## gaseous SnF(hmds), name: (bis(trimethylsilyl)amido)fluorotin
ωB97X-D3(BJ) results
Hirshfeld charge on Sn: 0.51 e
Hirshfeld charge on F: -0.31 e
Hirshfeld charge on the hexamethyldisilazide ligand: -0.20 e

## gaseous Sn(hmds)(OH), name: (bis(trimethylsilyl)amido)(hydroxo)tin
ωB97X-D3(BJ) results
Hirshfeld charge on Sn: 0.46 e
Hirshfeld charge on the hexamethyldisilazide ligand: -0.22 e
Hirshfeld charge on the OH ligand: -0.23 e